Simulation summary

A C atom (bonded to 3 H and C; 1.6 Å above the adsorbate-free surface's top heavy atom; one of 2 alike) of intact adsorbed GaEt3 on α-cristobalite SiO2(101) with 4.9 single silanols per nm² (coverage 0.61 per nm²) was studied in r2SCAN on r2SCAN+rVV10 geometries, where its Bader charge of C (ground state) equals 0.02 e, its Bader charge of C (with the core hole, counting its charge) equals -1.12 e, its adsorbate's gain of Bader electrons with the core hole (which overstates the charge transfer) equals 0.04 and its range of the initial-state C 1s shifts over the like atoms (highest less lowest) equals 0.23 eV.